First-principles data

At the dielectric-dependent r2SCAN hybrid on r2SCAN geometries level, 90° Shockley partials in BP (space group F-43m, no. 216) (Burgers vector 1/6⟨112⟩, line along ⟨110⟩, glide plane (111), core structure: glide set, with the single-period reconstruction, dipole array with cores 16 Å apart) (remark: the same calculation in r2SCAN missed its lab check; the cell has little or no gap, so it may not be converged; an electronic state is unsure) shows a core energy relative to the lowest-energy core structure in r2SCAN, average of the B and P cores of 0.118 eV/Å.
According to DFT (r2SCAN), the (0001) Shockley partial with b = 1/3⟨1-100⟩ and 90° character in InN (space group P63mc, no. 186) (Burgers vector 1/3⟨1-100⟩, line along ⟨11-20⟩, glide plane (0001), core structure: glide set, with the double-period reconstruction, dipole array with cores 17 Å apart) (remark: this method missed its lab check; the cell has little or no gap, so it may not be converged; depends a little on where the elastic correction puts the line; the structures' cores lie at unlike spacings) has a core energy relative to the lowest-energy core structure in r2SCAN, average of the In and N cores of 0.072 eV/Å.
At the DFT (r2SCAN) level, the TED in GaN (space group P63mc, no. 186) (Burgers vector 1/3⟨11-20⟩, line along [0001], glide plane (1-100), core structure: 8 ring, dipole array with cores 18 Å apart) (remark: this method missed its lab check) shows a dislocation core energy difference from the r2SCAN lowest-energy core reconstruction of 0.115 eV/Å.
At the HSE06 on r2SCAN geometries level, the full 60° dislocation in ZnS (space group F-43m, no. 216) (Burgers vector 1/2⟨110⟩, line along ⟨110⟩, glide plane (111), core structure: glide set, with a 5/7 ring and a single period, dipole array with cores 19 Å apart) (remark: the same calculation in r2SCAN missed its lab check; depends a little on where the elastic correction puts the line; the structures' cores lie at unlike spacings) shows a core energy relative to the lowest-energy core structure in r2SCAN, average of the S and Zn cores of 0.111 eV/Å.
At the dielectric-dependent r2SCAN hybrid on r2SCAN geometries level, the perfect 0° (screw) dislocation in C (space group Fd-3m, no. 227) (Burgers vector 1/2⟨110⟩, line along ⟨110⟩, core structure: glide set, reconstructed with a double period, dipole array with cores 12 Å apart) (remark: the same calculation in r2SCAN missed its lab check; the lowest structure's cores lie off even spacing, which raises its energy a little) shows a dislocation core energy difference from the r2SCAN lowest-energy core reconstruction of 0.179 eV/Å.
According to dielectric-dependent r2SCAN hybrid on r2SCAN geometries, the 90° Shockley partial in GaSb (space group F-43m) (Burgers vector 1/6⟨112⟩, line along ⟨110⟩, glide plane (111), core structure: glide set, with the single-period reconstruction, dipole array with cores 21 Å apart) (remark: the same calculation in r2SCAN missed its lab check; the cell has little or no gap, so it may not be converged; an electronic state is unsure) has a core energy relative to the lowest-energy core structure in r2SCAN, average of the Ga and Sb cores of 0.034 eV/Å.
At the HSE06 on r2SCAN geometries level, the perfect 0° (screw) dislocation in InAs (space group F-43m, no. 216) (Burgers vector 1/2⟨110⟩, line along ⟨110⟩, core structure: shuffle set, in the middle of a six-membered ring, dipole array with cores 21 Å apart) (remark: the same calculation in r2SCAN missed its lab check; the cell has little or no gap, so it may not be converged; the lowest core is split in two, so its energy depends on the cell) shows a dislocation core energy difference from the r2SCAN lowest-energy core reconstruction of 0.027 eV/Å.
At the HSE06 on r2SCAN geometries level, the perfect 0° (screw) dislocation in BAs (space group F-43m, no. 216) (Burgers vector 1/2⟨110⟩, line along ⟨110⟩, core structure: shuffle set, in the middle of a six-membered ring, dipole array with cores 17 Å apart) (remark: the same calculation in r2SCAN missed its lab check; the lowest core is split in two, so its energy depends on the cell) shows a dislocation core energy difference from the r2SCAN lowest-energy core reconstruction of 0.374 eV/Å.
At the DFT (r2SCAN) level, the perfect 0° (screw) dislocation in Si (space group Fd-3m, no. 227) (Burgers vector 1/2⟨110⟩, line along ⟨110⟩, core structure: shuffle set, in the middle of a six-membered ring, dipole array with cores 19 Å apart) (remark: this method missed its lab check; the lowest core is split in two, so its energy depends on the cell) shows a dislocation core energy difference from the r2SCAN lowest-energy core reconstruction of 0.248 eV/Å.
At the HSE06 on r2SCAN geometries level, the perfect 0° (screw) dislocation in InP (space group F-43m, no. 216) (Burgers vector 1/2⟨110⟩, line along ⟨110⟩, core structure: shuffle set, in the middle of a six-membered ring, dipole array with cores 20 Å apart) (remark: the same calculation in r2SCAN missed its lab check) shows a dislocation core energy difference from the r2SCAN lowest-energy core reconstruction of 0.017 eV/Å.
At the DFT (r2SCAN) level, the threading edge (a-type) dislocation in AlN (space group P63mc) (Burgers vector 1/3⟨11-20⟩, line along [0001], glide plane (1-100), core structure: open 10 ring, dipole array with cores 18 Å apart) (remark: this method missed its lab check; depends a little on where the elastic correction puts the line; microscopy shows another core structure; its two lowest structures tie in other cells; the structures' cores lie at unlike spacings) shows a dislocation core energy difference from the r2SCAN lowest-energy core reconstruction of 0.148 eV/Å.
At the dielectric-dependent r2SCAN hybrid on r2SCAN geometries level, the basal 30° Shockley partial in SiC (space group P63mc) (4H polytype, Burgers vector 1/3⟨1-100⟩, line along ⟨11-20⟩, glide plane (0001), core structure: shuffle set, without the glide set's core column, dipole array with cores 17 Å apart) (remark: the same calculation in r2SCAN missed its lab check; the cell has little or no gap, so it may not be converged; the structures' cores lie at unlike spacings) shows a core energy relative to the lowest-energy core structure in r2SCAN, average of the C and Si cores of 0.907 eV/Å.